Simulation summary

| compound | symmetry | case | functional | remark | result |
|---|---|---|---|---|---|
| monoclinic ordered Sn0.5Ge0.5C | #8 | +1% (001) biaxial strain, out-of-plane dimension fixed | TASK | - | hole effective mass (harmonic mean over directions) 0.335 m₀ |
| tetragonal ordered Ba0.5Sr0.5TiO3 | #123 | under +1.5% shear between [110] and [001] | GLLB-SC | doubtful | hole effective mass (harmonic mean over directions) 1.354 m₀ |
| monoclinic ordered Ga0.875Al0.125P0.375As0.625 | #6 | - | PBEsol | - | hole effective mass (harmonic mean over directions) 0.143 m₀ |
| tetragonal hafnium silicate | #109 | - | r2SCAN | - | hole effective mass (harmonic mean over directions) 1.728 m₀ |
| monoclinic ordered AlP0.875Sb0.125 | #8 | - | WC | - | hole effective mass (harmonic mean over directions) 0.321 m₀ |
| tetragonal ordered Sc0.5Al0.5N | #123 | under +1.5% shear between [100] and [001] | PBEsol | - | hole effective mass (harmonic mean over directions) 0.297 m₀; strain energy 1.409 meV atom⁻¹; shear component of the stress tensor 3.034 GPa |
| rhombohedral ordered AgTa0.5Nb0.5O3 | #148 | under uniaxial strain of +1% in the [0001] direction | PBEsol | - | hole effective mass (harmonic mean over directions) 1.601 m₀; strain energy 0.526 meV atom⁻¹; uniaxial tensile stress (negative in compression) 1.557 GPa |
| La2ScAlO6 | R-3 | -2% biaxial strain in the (0001) plane | PBEsol | doubtful | hole effective mass (harmonic mean over directions) 1.642 m₀ |
| seifertite (silica) | - | - | PBE+D3 | - | hole effective mass (harmonic mean over directions) 1.077 m₀ |
| rhombohedral AlInO3 | #161 | - | PW91 | doubtful | hole effective mass (harmonic mean over directions) 2.853 m₀ |
| monoclinic ordered Ba0.5Sr0.5Hf0.5Zr0.5O3 | #10 | at p = 6 GPa | SCAN | - | hole effective mass (harmonic mean over directions) 1.225 m₀ |
| tetragonal HfAl2SrO6 | #121 | - | PBEsol | - | hole effective mass (harmonic mean over directions) 0.973 m₀ |
| ZrCoAs | F-43m | - | TASK | - | hole effective mass (harmonic mean over directions) 1.186 m₀ |
| rhombohedral ordered InTe0.125S0.125Se0.75 | #160 | -1% biaxial strain parallel to (0001) | PBEsol+D3(BJ) | - | hole effective mass (harmonic mean over directions) 0.148 m₀ |
| cubic SnSiO3 | #221 | - | PBEsol | - | hole effective mass (harmonic mean over directions) 0.362 m₀; G_VRH 130.1 GPa; E_Hill 326.5 GPa; C11 313.8 GPa; C12 175.5 GPa |
| K2TaSbO6 | Fm-3m | - | r2SCAN | doubtful | hole effective mass (harmonic mean over directions) 1.356 m₀ |
| w-boron nitride | - | under uniaxial strain of -1.5% in the [0001] direction | PBEsol | - | hole effective mass (harmonic mean over directions) 0.704 m₀ |
| orthorhombic ordered Ge0.25Si0.75O2 | #71 | under +4.5% shear between [010] and [001] | r2SCAN | - | hole effective mass (harmonic mean over directions) 1.387 m₀ |
| tetragonal WMgZn2O6 | #87 | - | LDA+U | doubtful | hole effective mass (harmonic mean over directions) 6.664 m₀ |
| ordered In0.5Ga0.5S | - | atomically thin sheet, ε = +1% along the shortest lattice translation, zero transverse strain | PBEsol | - | hole effective mass (harmonic mean over directions) 3.446 m₀ |
| tetragonal CdLi6O4 | #137 | - | SCAN | - | hole effective mass (harmonic mean over directions) 1.868 m₀ |
| trigonal AlIn2P2As | #156 | +1.5% biaxial strain parallel to (0001) | PBE | - | hole effective mass (harmonic mean over directions) 0.165 m₀; strain energy 4.683 meV atom⁻¹; average in-plane stress (tensile positive) 1.939 GPa |
| monoclinic ordered GeS0.5Se0.5 | #11 | - | PBE | - | hole effective mass (harmonic mean over directions) 0.467 m₀ |
| Bi5AsSe3Te3 | P3m1 | - | RPBE+D3 | doubtful: the gap is so narrow that the bands may be inverted | hole effective mass (harmonic mean over directions) 0.293 m₀ |